DFT results

| formula | space group | case | method | result |
|---|---|---|---|---|
| La₂NiS | No. 63 | - | r2SCAN | product of resistivity and electron mean free path along the least favourable axis 51.4 ×10⁻¹⁶ Ω m² |
| Ni₁₂SiSn₃ | No. 123 | - | r2SCAN | number of 3p electrons per silicon atom in filled states 3.0; silicon 3p band centre (filled states only, Fermi level at zero) -5.04 eV |
| Sr2PtGa10 | I4/mmm | - | r2SCAN | shortest Ga–Ga distance 2.50 Å; minimum platinum–gallium bond distance d_min 2.59 Å; minimum strontium–gallium bond distance d_min 3.31 Å |
| AgCu₂PtSc₄ | No. 166 | - | r2SCAN | optical dielectric constant (real part, 633 nm) -4.4; absorptive part ε2 of the complex permittivity for 633 nm light 7.1 |
| PdSb₃Sr₂ | No. 25 | 121Sb Mössbauer spectrum | r²SCAN+rVV10 | ⟨δ⟩ relative to InSb -0.83 mm/s |
| NiTiAsO6 | P-31c | - | r²SCAN+U shifted to the HSE06 gap | real part of the refractive index at 589 nm with the electric field perpendicular to c 1.81; real part of the refractive index for E ∥ c at 589 nm 0.61 |
| BaCrF₇Mg | No. 14 | - | r²SCAN+U | first-order pressure coefficient of the electronic gap 10.7 meV/GPa; calculated band gap volume deformation potential -0.68 eV; calculated direct-gap volume deformation potential aV -0.63 eV; log-log slope of magnetic moment versus volume 0.02; bulk modulus of elasticity 63.9 GPa |
| CaMg2Pt2 | I4/mmm | - | r2SCAN | shortest Pt–Pt distance 2.60 Å; minimum magnesium–platinum bond distance d_min 2.66 Å; minimum calcium–platinum bond distance d_min 3.21 Å |
| AuP₂Sr₂ | No. 12 | - | HSE06 | calculated band gap 0.00 eV |
| La2Au4Zn3In | P-4m2 | - | r2SCAN | La 5d contribution to N(EF) in states per eV per La atom 1.43; La 4f contribution to N(EF) in states per eV per La atom 0.14; Au 5d contribution to N(EF) in states per eV per Au atom 0.081; Zn 3d contribution to N(EF) in states per eV per Zn atom 0.011; In 5s contribution to N(EF) in states per eV per In atom 0.035; In 5p contribution to N(EF) in states per eV per In atom 0.83 |
| AlRh₃Sc₂ | No. 65 | - | r2SCAN | calculated band gap 0.00 eV |
| YFeAl5 | P4/mmm | - | r2SCAN | average QTAIM charge of Y 1.32 e; average QTAIM charge of Fe -3.42 e; average QTAIM charge of Al 0.42 e |